Simulation summary

[a mean-field microkinetic model on RPBE//rev-vdW-DF2 (worse than guessing on published processes)] thermal ALD of HfN on Hf/N-terminated HfN(100) from Hf(N(CH3)2)4, then (CH3)3CNH2, doses: 10 Pa for 2 s then 100 Pa for 10 s, with 5 s purges (remark: this model missed its lab check; the model lacks some of a nitride's states, so a lack of growth may be false; growth from the precursor alone may be false; the model has no sink for the precursor's carbon, so any that stays limits growth; no growth of HfN; that may be false, as this functional puts deposition too far uphill): net Hf growth per cycle (400 °C) = 0.00 atoms/nm², net N growth per cycle (400 °C) = 0.00 atoms/nm²